crystal; space group; system; theory; remark; result
reaction Al(N(CH3)2)3* → Al(N(CH3)2)2* + N(CH3)2* on Al/Ni-terminated NiAl(110) precovered with 2.4 dmap per nm²; -; 1.64 nm² cell, dmap: 1-dimethylamino-2-propoxide; rev-vdW-DF2; "this method missed its lab check on clean surfaces' barriers; the layer has a lower arrangement that the search missed; the surface itself rearranges; the layer rearranges into a higher form than its reference, and a lower one may exist"; transition-state destabilisation relative to the clean surface, both energies referenced to the gas (positive = less stable) 1.86 eV
the reactant complex of the gas-phase abstraction Pt(CH3)2(CO)2 + CH3 → Pt(CH2)(CH3)(CO)2 + CH4; -; doublet; ωB97X-D3(BJ); -; "S − S(separated reactants) at 298 K and 1 bar -143.8 J/(mol K); Pt–C distance for the extra bond between the two reactants 2.20 Å; Pt–C Mayer BO (additional inter-reactant bond) 0.74; q_Hirshfeld (first reactant fragment) 0.11 e; excess of spin-up over spin-down electrons on the first reactant's atoms 0.66"
zinc-blende GaP; F-43m; Au on Ga's site, charge +1, spin 3/2, about Td symmetry; PBEsol on HSE06 geometries; "the ground state is unsure; a mean over unlike nuclei or directions; not a gapped ground state in this method"; "total spin-up minus spin-down population of the Au atoms 0.42 electrons; total spin-up minus spin-down population of the Ga atoms 0.39 electrons; total spin-up minus spin-down population of the P atoms 2.19 electrons"
the reaction Al(N(CH3)2)3Cl* → Al(N(CH3)2)2Cl* + N(CH3)2* on Al/Cu-terminated η2-CuAl(001) (axes b < c < a); -; -; rev-vdW-DF2; DFT didn't follow the whole path; "Al-N bond length in the transition state (breaking bond) 2.03 Å; ν_imag of the transition state (magnitude, slab frozen) 35 cm⁻¹; net Bader charge of the adsorbate at the transition state -1.00 e; ZPE(TS) − ZPE(reactant state) -0.07 eV"